Calculated properties

At the PBEsol+SOC level, Mn3Pd4 (C2/m, no. 12) (remark: not the ground state) shows a N(E) within ~0.2 eV of EF of 0.541 states/eV per atom, a maximum site-projected spin moment of 3.854 μB and a magnitude of the largest atomic orbital magnetic moment of 0.028 μB.

According to rMS-RPBEl, GeSe (germanium selenide) (P63/mmc, no. 194) (under an applied pressure of 1 GPa) has a N(E) within ~0.2 eV of EF of 0.149 states/eV per atom.

At the r²SCAN level, Rh5GaAs (P4/mmm) (on the lattice of Pt5GaAs) shows a N(E) within ~0.2 eV of EF of 1.108 states/eV per atom.

At the r²SCAN level, Ag4InSc5 (P4/mmm, no. 123) (biaxially strained by +0.75% in the (001) plane) shows a N(E) within ~0.2 eV of EF of 0.727 states/eV per atom, an energy relative to the unstrained structure of 0.662 meV per atom and a half-trace of the in-plane stress tensor (compression negative) of 0.733 GPa.

According to LDA (VWN), CMo2N3Zr2 (Imm2, no. 44) (uniaxially strained by +1% along [010]) has a N(E) within ~0.2 eV of EF of 0.446 states/eV per atom.

According to GGA-PBEsol, Co2Lu4NiZn (R-3m, no. 166) (lattice fixed to that of Sc4Co2NiZn) has a N(E) within ~0.2 eV of EF of 0.623 states/eV per atom, a polycrystalline shear modulus in the Voigt-Reuss-Hill approximation of 59.97 GPa, a modulus of elasticity (Hill average) of 160.4 GPa, a single-crystal elastic constant C11 of 248.6 GPa, a single-crystal elastic constant C12 of 128.3 GPa and a single-crystal elastic constant C13 of 118.3 GPa.

At the BLYP level, Al6CuPt (P4/mmm, no. 123) (under an applied pressure of 12 GPa) shows a N(E) within ~0.2 eV of EF of 0.337 states/eV per atom.

At the r2SCAN+SOC level, CuRhSc2 (Fm-3m, no. 225) shows a N(E) within ~0.2 eV of EF of 0.617 states/eV per atom and an average band velocity magnitude at EF of 5.563 10⁵ m/s.

According to WC, BaCrS2 (P4/nmm) (-3% biaxial strain in the (001) plane) has a N(E) within ~0.2 eV of EF of 0.167 states/eV per atom, a spin polarisation in the vicinity of the Fermi level of 35.43 % and a maximum site-projected spin moment of 3.523 μB.

At the r²SCAN level, Al4Co3Ru (Im-3m, no. 229) shows a N(E) within ~0.2 eV of EF of 0.227 states/eV per atom.

At the r²SCAN level, Cu4Ti5W (P4/mmm, no. 123) shows a N(E) within ~0.2 eV of EF of 0.729 states/eV per atom, a spin polarisation in the vicinity of the Fermi level of -3.71 % and a maximum site-projected spin moment of 0.751 μB.

According to r2SCAN+D3(BJ), Al3In2N2Sb3 (Cm, no. 8) has a N(E) within ~0.2 eV of EF of 0.094 states/eV per atom.

At the N12 level, AuBi4CuIn2 (P3m1, no. 156) (biaxially strained by +1% in the (0001) plane) shows a N(E) within ~0.2 eV of EF of 0.515 states/eV per atom.

At the GGA-PBEsol level, Cd2P2Yb (P-3m1, no. 164) (remark: doubtful: the average over energy may be far from the value at the Fermi level itself, and can even change the other way) shows a N(E) within ~0.2 eV of EF of 0.596 states/eV per atom.

According to r2SCAN+rVV10, C6Ge3Sn (R3m, no. 160) has a N(E) within ~0.2 eV of EF of 0.119 states/eV per atom.

According to r2SCAN+rVV10, Cu3In2Sn3 (R-3m) has a N(E) within ~0.2 eV of EF of 0.315 states/eV per atom.

At the GGA-PBEsol level, Ir7Al3 (C2/m) (-2% biaxial strain in the (010) plane) shows a N(E) within ~0.2 eV of EF of 0.473 states/eV per atom, an energy relative to the unstrained structure of 16.76 meV per atom and a half-trace of the in-plane stress tensor (compression negative) of -10.31 GPa.

According to r²SCAN, In2Te3 (indium(III) telluride) (Fdd2, no. 43) (lattice fixed to that of Sb2Te3) has a N(E) within ~0.2 eV of EF of 0.188 states/eV per atom.

According to r2SCAN+rVV10, Hf3Ni4 (I4/mmm) (on the lattice of Ti3Ni4) has a N(E) within ~0.2 eV of EF of 0.648 states/eV per atom.

According to SOGGA, Zr2PdAg3Al2 (P3m1) has a N(E) within ~0.2 eV of EF of 0.497 states/eV per atom.

At the optB88-vdW level, CoFeNiPd (P2/m, no. 10) shows a N(E) within ~0.2 eV of EF of 0.861 states/eV per atom, an average band velocity magnitude at EF of 3.068 10⁵ m/s, a spin polarisation in the vicinity of the Fermi level of -67.96 % and a maximum site-projected spin moment of 2.753 μB.

According to WC, InAlPSb (Pmmm) (on the lattice of InGaPSb) has a N(E) within ~0.2 eV of EF of 0.502 states/eV per atom.

At the GGA-PBEsol level, Lu4Sb3Se (Pmm2) shows a N(E) within ~0.2 eV of EF of 0.325 states/eV per atom.

According to r²SCAN, CSi3Sn4 (Amm2, no. 38) has a N(E) within ~0.2 eV of EF of 0.082 states/eV per atom.